Within DFT (LDA), Ca-doped, O-deficient tetragonal Hf0.75Zr0.25O2 (P42/nmc) with Ca on 6.25% of cation sites and compensating vacancies on 3.12% of O sites (stress-free, Hf23Zr7Ca2O62 SQS supercell, one configuration) (remark: the same calculation in r2SCAN+rVV10 missed its lab check; the tetragonal cell is distorted, and is tetragonal only on average) is found to have a ΔE relative to the polar Pca2_1 phase of -23.1 meV per formula unit.
(Y,Ge):ZrO2, tetragonal P42/nmc, 12.5% Y plus 6.25% Ge cation-site substitution with compensating vacancies on 3.12% of O sites (stress-free, Zr26Y4Ge2O62 SQS supercell, one configuration) was studied in r2SCAN+rVV10 (remark: this method missed its lab check; the polar phase is strongly distorted), where its ΔE relative to the polar Pca2_1 phase equals -53.3 meV per formula unit.
Within DFT (PBEsol), P42/nmc-phase Hf0.5Zr0.5O2 whose cation sites are 3.12% La and whose anion sites are 1.56% H (stress-free, Zr16Hf15LaO63H SQS supercell, one configuration) (remark: the same calculation in r2SCAN+rVV10 missed its lab check) is found to have a ΔE relative to the polar Pca2_1 phase of 50.7 meV per formula unit.
tetragonal (P42/nmc) HfO2 with Tm on 12.5% of the cation sites and compensating vacancies on 3.12% of the O sites (stress-free, one quasi-random Hf28Tm4O62 cell) was studied in DFT (PBEsol) (remark: the same calculation in r2SCAN+rVV10 missed its lab check; the tetragonal cell is distorted, and is tetragonal only on average), where its ΔE relative to the polar Pca2_1 phase equals -10.1 meV per formula unit.
Within DFT (r2SCAN), Ho-doped m-Hf0.5Zr0.5O2 (P21/c), 6.25 cat% Ho, with 1.56% compensating O vacancies (stress-free, Hf15Zr15Ho2O63 SQS supercell, one configuration) (remark: not checked against measurements) is found to have a ΔE relative to the polar Pca2_1 phase of -46.5 meV per formula unit.
non-polar orthorhombic (Pbcn) ZrO2 with Se on 6.25% of the anion sites (unstrained Zr32O60Se4 supercell) was studied in r2SCAN+rVV10 (remark: not checked against measurements), where its ΔE relative to the polar Pca2_1 phase equals 44.5 meV per formula unit.
Within HSE06 on r2SCAN+rVV10 geometries, tetragonal (P42/nmc) Hf0.5Zr0.5O2 with Si on 3.12% of the cation sites and uncompensated vacancies on 3.12% of the O sites (stress-free, one quasi-random Zr16Hf15SiO62 cell) (remark: the same calculation in r2SCAN+rVV10 missed its lab check) is found to have a ΔE relative to the polar Pca2_1 phase of 20.6 meV per formula unit.
Within r2SCAN+rVV10, antipolar orthorhombic (Pbca) HfO2 with Cr on 12.5% of the cation sites and compensating vacancies on 3.12% of the O sites (stress-free, one quasi-random Hf28Cr4O62 cell) (remark: not checked against measurements) is found to have a ΔE relative to the polar Pca2_1 phase of -16.0 meV per formula unit.